neodymium-doped ZrO2 in the polar Pca2_1 phase, Nd on 6.25% of cation sites with compensating V_O on 1.56% of O sites (single-domain (001) epitaxial film at 0% in-plane biaxial strain, single Zr30Nd2O63 SQS, 1 ∥ long axis, 3 ∥ polarization defined relative to the fluorite phase) was studied in DFT (LDA) (remark: not checked against measurements), where its stress-form piezoelectric constant (e33) equals -1.86 C/m2, its stress-form piezoelectric constant (e31) equals -0.97 C/m2, its stress-form piezoelectric constant (e32) equals -1.71 C/m2, its stress-form piezoelectric constant (e15) equals -0.14 C/m2 and its stress-form piezoelectric constant (e24) equals 0.76 C/m2. Within DFT-HSE06, Ga-substituted wurtzite Zn0.67Mg0.33O (cation-site fraction 4.17%) with compensating cation vacancies (cation-site fraction 2.08%) (stress-free, Zn29Mg16Ga2O48 SQS supercell, one configuration, monodomain) (remark: not checked against measurements) is found to have a stress-form piezoelectric constant (e33) of 1.35 C/m2, a stress-form piezoelectric constant (e31) of -0.59 C/m2, a stress-form piezoelectric constant (e15) of -0.41 C/m2 and an e31,f of -1.28 C/m2. Within r²SCAN+rVV10, ZrO2 in the polar orthorhombic Pca2_1 structure with Sr replacing 3.12% of the cations and O vacancies on 1.56% (compensating) and 1.56% (uncompensated) of the O sites (zero stress, single Zr31SrO62 SQS, single domain, axis 1 ∥ long axis, axis 3 ∥ P (fluorite reference)) (remark: not checked against measurements) is found to have a stress-form piezoelectric constant (e33) of -1.71 C/m2, a stress-form piezoelectric constant (e31) of -1.29 C/m2, a stress-form piezoelectric constant (e32) of -1.83 C/m2, a stress-form piezoelectric constant (e15) of -0.18 C/m2 and a stress-form piezoelectric constant (e24) of 0.68 C/m2. Be-doped wurtzite ZnO with Be on 8.33% of cation sites ((0001)-oriented film at +3% biaxial strain, single Zn44Be4O48 special quasirandom structure, monodomain) was studied in DFT-r2SCAN (remark: not checked against measurements), where its stress-form piezoelectric constant (e33) equals 1.73 C/m2, its stress-form piezoelectric constant (e31) equals -0.37 C/m2, its stress-form piezoelectric constant (e15) equals -0.35 C/m2 and its e31,f equals -1.39 C/m2.